Simulation summary

## amorphous InGaZnO4 generated with a cooling rate of 3 K/ps, Zn atom (with a share of the trapped electrons; neighbours O at 2.01, 2.01 and 2.01 Å; nearest metal In at 2.57 Å; 4.3 Å from the defect) at interstitial H (charge -1; as a hydroxyl; nearest metals Ga at 2.4 Å, In at 2.4 Å, Zn at 2.4 Å, In at 2.7 Å and Ga at 3.4 Å)
r2SCAN meta-GGA results
remark: such values missed their lab check; a learned potential made the glass; metals trap two of the electrons, and in HSE06 such forms are almost never as stable as charge +1; includes a lasting rearrangement of the glass
quadrupole coupling C_Q of ⁶⁷Zn: 7.7 MHz
field-gradient asymmetry η: 0.25